Calculated properties

Zr₁₂LiC₆N₃Cl₆ [#162]
functional: a learned potential, on a structure that the potential relaxed and DFT didn't
volume after relaxation with a machine-learning interatomic potential instead of DFT: 14.99 A^3/atom
MLIP formation energy (MLIP-relaxed structure, no DFT relaxation): -1.577 eV/atom
MLIP energy above competing phases (MLIP-relaxed structure, no DFT relaxation): 55 meV per atom

La2GeO4S [Pbcm]
functional: HSE
average volume per atom: 17 A^3/atom

Nb₃Te₂I₆ [#156]
functional: r2SCAN+D4
calculated density: 6.01 g/cc
decomposition energy (negative if stable): 66 meV per atom
electronic density of states at the Fermi level N(EF): 0.05 per eV per atom

W₈O₂₅ [#81]
functional: r²SCAN
remark: the magnetic order is undecided
highest magnetic moment on any atom: 0.57 μ_B
μ_0M_s: 0.02 T
E(lowest non-FM order) − E(FM): 0.0 meV per magnetic atom